First-principles data

Formula	Symmetry	Method	Remark	Formation energy from the elements [eV per atom]
TaW4MoN6	P-6m2	WC	doubtful: it includes the strain energy of another functional's geometry	-0.7